First-principles data

Formula & Space group & System & Functional & Result \\
\hline
ordered Cd₀.₅Zn₀.₅O & P3m1 & biaxial ε_∥ = +2.4%, (0001) plane & PBEsol & lowest optical-branch frequency at the BZ center (negative for an imaginary mode) 68.26 1/cm \\
NaNbS₂ & P6₃/mmc & - & PBEsol & m_e* 0.57 m_e \\